Computed values

| crystal | space group | system | functional | remark | result |
|---|---|---|---|---|---|
| Co<sub>3</sub>FeMo | #1 | - | r2SCAN | - | K<sub>0</sub> 200 GPa |
| Ga<sub>3</sub>PdLa<sub>3</sub>Ge<sub>2</sub> | #189 | - | r2SCAN | - | average DOS within approximately ±0.4 eV of the Fermi level 0.420 states/eV per atom |
| Re<sub>3</sub>Ta<sub>3</sub>S<sub>11</sub>Cl | #2 | far configuration | optB88-vdW | doubtful: it includes the strain energy of another functional's geometry | pairwise interaction energy ΔE<sub>int</sub> (positive = repulsive) 0.112 eV |
| Bi<sub>3</sub>TiBa | #194 | - | r2SCAN+rVV10 | - | average DOS within approximately ±0.2 eV of the Fermi level 0.524 states/eV per atom |
| delta′-Ti<sub>2</sub>N | - | niobium dopant on a titanium site, 1 in every 20 substituted | r2SCAN | - | cell length a 4.140 Å; c-axis lattice parameter 8.849 Å; avg. dopant–NN distance (3 neighbors) 2.145 Å; volume change per atom 0.508 % |
| wurtz-stannite Cu<sub>2</sub>MgSiS<sub>4</sub> | - | - | r2SCAN | - | electron effective mass m* 0.27 m_e |
| CaCsI<sub>3</sub> | #167 | - | HISS | - | calculated bandgap energy 5.28 eV |
| CaBaS<sub>2</sub> | #194 | (11-20) surface, 6.2 Å thick film | HSE06 | - | average nearest-neighbor distance 2.795 Å; geometric slab thickness excluding atomic radii 4.521 Å; smallest interatomic separation 2.698 Å |
| VSiTe | P4/nmm | - | HSE06+D3(BJ) | - | average DOS within approximately ±0.2 eV of the Fermi level 0.420 states/eV per atom |
| Sc2Fe2CSn2 | C2/m | (010) surface, 8.4 Å film | vdW-DF | doubtful: it includes the strain energy of another functional's geometry | surface energy per unit area 1.36 J/m² |
| MnNiSe2O8 | P-3m1 | - | r2SCAN | not the ground state | highest spin magnetic moment among all atomic sites 4.527 Bohr magnetons |
| In2Ga2AlAs5 | I-4m2 | (100) surface, 6.2 Å film | r2SCAN | - | ionization potential 5.13 eV |
| Ti4AlSiN2 | P-6m2 | - | PBEsol | - | average DOS within approximately ±0.2 eV of the Fermi level 0.450 states/eV per atom; shear modulus (VRH average) 122.5 GPa; E<sub>Hill</sub> 299.1 GPa; elastic constant C<sub>11</sub> 316.2 GPa; elastic constant C<sub>12</sub> 91.31 GPa; elastic constant C<sub>13</sub> 116.2 GPa |
| GaHfF<sub>5</sub> | #15 | niobium dopant on a hafnium site, 1 in every 4 substituted | DD-RSH-CAM | doubtful | calculated widest band gap in the vicinity of the Fermi level 5.841 eV |
| Bi<sub>4</sub>Pt<sub>3</sub>Te<sub>2</sub> | #157 | (10-10) surface, 12.2 Å thick film | PBEsol | - | work function Φ 4.70 eV |
| Rb<sub>3</sub>OI | #221 | sulfur dopant on an iodine site, 1 in every 8 substituted | PBEsol | - | substitution energy 1.13 eV |
| Na<sub>2</sub>K<sub>3</sub>RbAs<sub>2</sub> | #156 | neutral sodium-on-potassium antisite (next to 4 As, 4 K and 3 Na), 32 atoms/cell | HISS | - | calculated widest band gap in the vicinity of the Fermi level 0.915 eV; calculated occupied-unoccupied gap 0.915 eV |
| AlSrSiN<sub>3</sub> | #4 | neutral aluminum-on-strontium antisite, 48 atoms/cell | HSE06 | - | calculated widest band gap in the vicinity of the Fermi level 1.884 eV; calculated occupied-unoccupied gap 1.884 eV; total magnetization of the cell 1 Bohr magnetons; highest spin magnetic moment among all atomic sites 0.186 Bohr magnetons |
| ScAgGa | P63/mmc | (11-20) surface, 4.4 Å film | GAM | - | calculated bandgap energy 0.00 eV |
| AuPdTi | #107 | (110) surface, 9.4 Å thick film | r2SCAN | - | work function Φ 4.61 eV |
| YFBr2 | P63/mmc | sheet, 2 layers | r2SCAN+D3(BJ) | - | cleavage energy 0.21 J/m² |
| W5As4 | I4/m | (110) surface, 6.8 Å film | r2SCAN | - | calculated bandgap energy 0.00 eV |
| RuO<sub>2</sub> | #136 | (100) surface, 6.7 Å thick film | PET-OMAD-S (machine-learned potential) | - | surface energy per unit area 1.73 J/m² |
| Al<sub>2</sub>PBi | #122 | oxygen dopant on a phosphorus site, 1 in every 8 substituted | HSE06 | doubtful: it includes the strain energy of another functional's geometry | substitution energy -0.74 eV |